{"formula": "pristine molybdenum (110) substrate", "case": "reacted SnCl4 (split into Sn (on Mo) and 4 × Cl (on Mo)), coverage 0.89 per nm²", "xc": "r²SCAN on r²SCAN+rVV10 geometries", "remark": "other products may be lower", "work function with the adsorbate [eV]": 4.54}
{"formula": "gaseous TiF2", "case": "name: titanium difluoride", "xc": "ωB97M-V//ωB97X-D3(BJ)", "Ti 4s share of the extra electron's orbital in the relaxed anion [%]": 68, "Ti 3d share of the extra electron's orbital in the relaxed anion [%]": 28, "root-mean-square radius of the extra electron's orbital in the relaxed anion [Å]": 2.2}
{"formula": "the reaction H2O2* → 2 OH* on Rh(111) precovered with 6.0 CH3C per nm²", "case": "1.01 nm² cell", "xc": "optB88-vdW//rev-vdW-DF2", "remark": "the same calculation in rev-vdW-DF2 missed its lab check on clean surfaces' barriers", "activation barrier from the adsorbed reactant [eV]": 0.10, "reverse activation barrier from the separately adsorbed products [eV]": 2.53}
{"formula": "gas-phase DEA reaction WO(OH)2 + e⁻ → W(OH)2 + O⁻", "xc": "r²SCAN-D4//ωB97X-D3(BJ)", "remark": "not checked against measurements; a ground state's spin is unsure", "thermochemical threshold energy at 0 K [eV]": 6.52}
{"formula": "gas-phase dissociative ionization e⁻ + GeHEt3 → GeHEt2⁺ + C2H5 + 2 e⁻", "xc": "ωB97M-V//ωB97X-D3(BJ)", "remark": "not checked against measurements", "thermochemical threshold energy at 0 K [eV]": 9.73}
{"formula": "ScAl7N8", "sg": "Cm", "case": "Sn on Al's site, an ordered alloy, on the 2a site with 4 N neighbours at a mean 1.91 Å, with the pure elements as reservoirs", "xc": "r²SCAN with HSE06 band edges", "remark": "not checked against measurements", "formation energy with Fermi level in mid gap [eV]": 3.86, "most stable charge with Fermi level in mid gap [e]": 1}
{"formula": "interstitial N at the coincidence interface of tetragonal MoSi2(110) with bcc Ta(110)", "case": "one solute atom per 1.06 nm², matched at 3:7 surface cells, rotated by 24.7°, Ta strained by 1.4% and -3.1%", "xc": "RPBE", "remark": "the same calculation in r2SCAN missed its lab check; an idealized interface, with no sites tried inside the Ta; the conductor would break within itself first", "Rice-Wang change in the work of separation per solute atom (negative if embrittling) (solute on the Ta fracture surface) [eV]": -0.98}
{"formula": "Cl-covered Si0.5Ge0.5(001)-2×1, strained to the lattice of Si (−2.0%)", "case": "reaction GeH4(g) + Cl* → H* + GeH3Cl(g) (exchange with a surface group; the two bonds swap partners) at a surface Si atom, 2.36 nm² cell", "xc": "transition-state theory on ωB97M-V//r²SCAN+rVV10 with a CCSD(T) cluster correction", "remark": "not checked against measurements; one random arrangement of the alloy", "log10 of the rate of crossing the barrier in s⁻¹ (from the gas at 1 Torr, per free site, 400 °C)": -9.0, "log10 of the rate of crossing the barrier in s⁻¹ (from the gas at 1 Torr, per free site, 600 °C)": -6.2, "log10 of the rate of crossing the barrier in s⁻¹ (from the gas at 1 Torr, per free site, 800 °C)": -4.4, "log10 of the rate of crossing the barrier in s⁻¹ (from the gas at 1 Torr, per free site, 1000 °C)": -3.1}
{"formula": "the gas-phase ion-pair formation e⁻ + MoCl3(NEt2) → MoCl2(NEt2)⁺ (rearranged) + Cl⁻ + e⁻", "xc": "ωB97M-V//ωB97X-D3(BJ)", "remark": "not checked against measurements", "thermochemical threshold energy at 0 K [eV]": 7.41}
{"formula": "pristine ruthenium (0001) substrate", "case": "N atom (in C2H6N; bonded to 2 C, and to 2 Ru of the surface; one of 2 alike) of the adsorbed product of the step Ti(NMe2)3* → Ti(NMe2)2* + NMe2* (earlier: Ti(NMe2)4 dissociates at its bond to NMe2), coverage 0.99 per nm²", "xc": "r²SCAN ΔSCF on r²SCAN+rVV10 geometries", "remark": "its lab check passed, but had no case like this; the product may have lower forms", "core-level N 1s binding energy (from the Fermi level, calibrated to one measured line) [eV]": 398.49}
{"formula": "OH-terminated amorphous SiO2 (4.1 OH nm⁻²)", "case": "reaction O-H* + Mo(C6H6)2 → O-Mo(C6H6)(C6H6·H)* at a full inhibitor layer of (dimethylamino)trimethylsilane (bound by SiMe3(NMe2) + H* → SiC3H9* + C2H7N; 2.8 per nm²), 1.45 nm² cell, gas at 10 Pa", "xc": "transition-state theory on rev-vdW-DF2//r²SCAN+rVV10", "remark": "not checked against measurements; a spectator ligand has slipped on or left its metal; a structure isn't fully relaxed; one patch of a glass that a learned potential made; the product can fall back, so it assumes a further step that takes 1 s; the slab has a lower form; with estimated vibrations", "log10 of the net rate per site in s⁻¹, ignoring competing reactions (150 °C)": -36.5, "log10 of the net rate per site in s⁻¹, ignoring competing reactions (250 °C)": -32.2, "log10 of the net rate per site in s⁻¹, ignoring competing reactions (350 °C)": -29.3}
{"formula": "gadolinium-doped wurtzite AlN (41.7% of cation sites)", "case": "stress-free, one quasi-random Al28Gd20N48 cell, uniform polarization reversal through the layered hexagonal structure", "xc": "r²SCAN", "remark": "the same calculation in r2SCAN+rVV10 missed its lab check; real films switch at far lower fields", "intrinsic coercive field from the path's steepest slope (forward) [MV/cm]": 20.6, "intrinsic coercive field from the path's steepest slope (backward) [MV/cm]": 23.2}
{"formula": "gas-phase reaction MoCl5 + Si(OH)(NH2)3 → Mo(OSi(NH2)3)Cl4 + HCl", "case": "second reactant: a molecular model of a silanol on nitride; surface modeled: silicon nitride", "xc": "PBE0-D3(BJ)//ωB97X-D3(BJ)", "remark": "not checked against measurements", "reaction enthalpy at 298 K [kJ/mol]": -59.5}
{"formula": "amorphous Ga-Zn oxide (Ga:Zn = 2:1)", "case": "O atom (neighbours Ga at 1.83 Å (which has 4 O), Ga at 1.86 Å (3 O), Zn at 2.07 Å (4 O); 2.73 Å from the defect) at an O vacancy (charge +1; the missing O was bonded to 3 Ga; nearest metals Ga at 1.6 Å, Ga at 1.9 Å, Ga at 2.2 Å, Zn at 3.4 Å and Ga at 3.5 Å)", "xc": "HSE06 on r²SCAN geometries", "remark": "not checked against measurements; a learned potential made the glass; this form is never the stable one in HSE06", "isotropic ¹⁷O hyperfine coupling [MHz]": -30.3, "principal ¹⁷O hyperfine value (smallest in size) [MHz]": -19.4, "principal ¹⁷O hyperfine value (middle in size) [MHz]": -19.6, "principal ¹⁷O hyperfine value (largest in size) [MHz]": -51.9}
{"formula": "single gas-phase pair of neutral Br and Ir atoms", "case": "lowest electronic state found, classical scattering by the repulsive part of the potential, by centre-of-mass energy", "xc": "scalar-relativistic r²SCAN", "remark": "not checked against measurements", "momentum-transfer cross section (at 100 eV) [Å²]": 4.81, "momentum-transfer cross section (at 300 eV) [Å²]": 3.19, "momentum-transfer cross section (at 1000 eV) [Å²]": 1.82, "momentum-transfer cross section (at 3000 eV) [Å²]": 1.01}
{"formula": "ring opening of adsorbed cyclo[CCCH2CHCHCHCHCH] to CH2CHCHCHCHCHCC* on Cu(111)", "xc": "rev-vdW-DF2", "C-C distance in the transition state (breaking bond) [Å]": 2.36, "magnitude of the transition state's imaginary frequency (rigid slab) [cm-1]": 173, "net Bader charge on the adsorbate in the transition state [e]": -0.54, "zero-point correction to the forward barrier [eV]": -0.04}
{"formula": "the gas-phase dissociative electron attachment e⁻ + Cu(OiPr) → Cu + OiPr⁻", "xc": "B2GP-PLYP-D3(BJ)//ωB97X-D3(BJ)", "remark": "not checked against measurements", "thermochemical threshold energy at 0 K [eV]": 0.91}
{"formula": "4H-silicon carbide", "sg": "P63mc, no. 186", "case": "Si-site Mn, on the 2a site with 4 C neighbours at a mean 1.88 Å", "xc": "HSE", "remark": "this method missed its lab check on levels", "emission width at 300 K (electron capture at charge 0) [eV]": 0.45}
{"formula": "Hf0.5Zr0.5O2:Ge (6.25 cat%) in the monoclinic P21/c phase", "case": "clamped to the polar phase's (111) plane at -2% biaxial strain, in its own lowest orientation, one quasi-random Hf15Zr15Ge2O64 cell", "xc": "r²SCAN+rVV10", "remark": "the monoclinic phase is strongly distorted", "volume per cation site [Å³]": 34.28, "mean in-plane stress (positive if tensile) [GPa]": -2.1}
{"formula": "complex of one oxygen vacancy and 2 hydrogen atoms near the a-Al2O3/a-In3GaZn2O8 interface", "case": "2.6 Å into the amorphous In3GaZn2O8 from interface 1", "xc": "HSE", "remark": "one site in one model; one charge is only metastable; the glass itself may hold the carrier; the passivant doesn't stay bonded at the defect; the defect moves or rebonds away from this site; includes a wider rearrangement of the stack; an unsure charge correction; this method missed its lab check", "transition level above valence band of amorphous In3GaZn2O8 (+4/+3) [eV]": 2.31}
{"formula": "α-Ga2O3", "sg": "R-3c", "case": "S on O's site", "xc": "HSE", "remark": "an unsure finite-size correction", "zero phonon line (electron capture at charge +6) [eV]": 3.24, "relaxation energy (electron capture at charge +6) [eV]": 2.75, "mean phonon energy (electron capture at charge +6) [meV]": 13, "lower bound on the Huang Rhys factor (electron capture at charge +6)": 203.7, "classical barrier to nonradiative capture (electron capture at charge +6) [eV]": 0.02}
{"formula": "amorphous Ga-Zn oxide (Ga:Zn = 1:2)", "case": "O atom (of a hydroxyl; neighbours Ga at 1.88 Å (which has 4 O), Zn at 1.98 Å (4 O), Zn at 2.24 Å (5 O); H at 1.003 Å; 1.0 Å from the defect) at interstitial H (charge +1; as a hydroxyl; nearest metals Ga at 2.4 Å, Zn at 2.5 Å, Zn at 2.5 Å, Zn at 2.6 Å and Zn at 2.8 Å)", "xc": "LAK on r²SCAN geometries", "remark": "such values missed their lab check; a learned potential made the glass; includes a lasting rearrangement of the glass", "quadrupole coupling C_Q of ¹⁷O [MHz]": -4.82, "field-gradient asymmetry η": 0.72}
{"formula": "ClF3 adsorbed on hydroxylated monoclinic HfO2(-111), with 2.3 terminal OH and 2.3 bridging OH per nm²", "case": "coverage 0.76 per nm², intact", "xc": "r²SCAN+rVV10", "remark": "partly dissociated, with a bond stretched by over 18%; at best metastable, as a reacted form is lower in r2SCAN+rVV10", "shortest bond from adsorbate F to surface Hf [Å]": 2.09, "shortest bond from adsorbate Cl to surface O [Å]": 1.85, "largest change in Cl-F bond length on adsorption [Å]": 0.371}
{"formula": "the reaction 5 Al(C2H5)3(g) + TaF5(g) → Ta(s) + 5 Al(C2H5)2F(g) + 5/2 C2H4(g) + 5/2 C2H6(g)", "xc": "optB88-vdW//rev-vdW-DF2", "remark": "this method missed its lab check, putting depositions too far uphill", "electronic reaction energy [eV]": -1.38, "reaction free energy with each gas at 1 bar (200 °C) [eV]": -4.18, "reaction free energy with each gas at 1 bar (300 °C) [eV]": -4.75, "reaction free energy with each gas at 1 bar (400 °C) [eV]": -5.30}
{"formula": "silicon", "case": "substitutional Re atom, charge -1", "xc": "PBEsol (partly with r²SCAN force constants) + T-matrix", "remark": "not checked against measurements; from a small supercell, whose images affect the defect strongly", "resonant phonon-scattering frequency [THz]": 2.1}
{"formula": "the aqueous equilibrium [Ce(C2HO4)(H2O)7]²⁺ ⇌ [Ce(C2O4)(H2O)6]⁺ + H2O + H⁺", "case": "ligand, in any protonation state: oxalate", "xc": "r²SCAN-D4/SMD//B3LYP-D4 with 12 explicit outer waters", "remark": "the same calculation in ωB97M-V/SMD missed its lab check; the method's mean absolute error on like measurements is 2.6 log units; Ce's f orbital was held fixed, which can move it by several kJ/mol", "pKa at 25 °C": 0.0}
{"formula": "the gas-phase ion-pair formation e⁻ + YCl2Br → YCl2⁺ + Br⁻ + e⁻", "xc": "CCSD(T)//ωB97X-D3(BJ)", "remark": "not checked against measurements", "thermochemical threshold energy at 0 K [eV]": 8.02}
{"formula": "the aqueous cleavage of the Si-O bond of Si(OH)3-OSi(OH)3 (a cluster model of SiO2) by HF with H3O⁺", "case": "3 further explicit waters, etchant at 1 mol/L, its parts already together, associative path", "xc": "LC-ωPBE-D3(BJ)/SMD//B3LYP-D4", "remark": "this method missed its lab check", "Gibbs energy of the reactant complex relative to the separated reactants (25 °C) [kJ/mol]": 17.9, "Gibbs energy of the first transition state relative to the separated reactants (Si-F forms and 2 H transfers, 25 °C) [kJ/mol]": 63.3, "Gibbs energy of the first intermediate relative to the separated reactants (adduct, 25 °C) [kJ/mol]": 18.8, "Gibbs energy of the second transition state relative to the separated reactants (2 H transfers, 25 °C) [kJ/mol]": 42.0, "Gibbs energy of the second intermediate relative to the separated reactants (adduct, 25 °C) [kJ/mol]": 33.4, "Gibbs energy of the third transition state relative to the separated reactants (H transfer, 25 °C) [kJ/mol]": 39.2}
{"formula": "amorphous In-Zn oxide (In:Zn = 1:1)", "case": "O atom (bonded to 1 In and 3 Zn at 1.95 to 2.15 Å), defect-free, quenched sample 3", "xc": "r²SCAN", "remark": "such values missed their lab check; a learned potential made the glass", "quadrupole coupling C_Q of ¹⁷O [MHz]": 2.83, "field-gradient asymmetry η": 0.41}
{"formula": "Al7BN8", "sg": "Cm, no. 8", "case": "B-site Mo, an ordered alloy", "xc": "r²SCAN", "remark": "the spin is unsure", "local moment on the Mo atom (charge -1, in its PAW sphere) [μB]": 2.92}
{"formula": "wurtzite AlN", "sg": "P63mc", "case": "Ir on Al's site", "xc": "DD-RSH-CAM", "zero phonon line (hole capture at charge -1) [eV]": 3.60, "relaxation energy (hole capture at charge -1) [eV]": 0.88, "mean phonon energy (hole capture at charge -1) [meV]": 70, "lower bound on the Huang Rhys factor (hole capture at charge -1)": 12.5, "classical barrier to nonradiative capture (hole capture at charge -1) [eV]": 2.11, "emission peak if radiative (hole capture at charge -1) [eV]": 2.72}
{"formula": "amorphous indium-gallium oxide (1:2 In:Ga)", "case": "Ga atom (bonded to 4 O; to 5 O without the defect; 2.64 Å from the defect) at interstitial H (charge +1; as a hydroxyl; nearest metals Ga at 2.5 Å, Ga at 2.6 Å, In at 2.7 Å, Ga at 2.7 Å and In at 2.9 Å)", "xc": "r²SCAN", "remark": "not checked against measurements; a learned potential made the glass; includes a lasting rearrangement of the glass; without the cell's charged background, about 0.2 eV higher per unit of positive charge; with the core hole its sign may differ", "initial-state Ga 1s binding-energy shift (relative to its element's mean in the defect-free film) [eV]": 0.26, "initial-state Ga 1s binding-energy shift (relative to the same atom without the defect) [eV]": 0.26}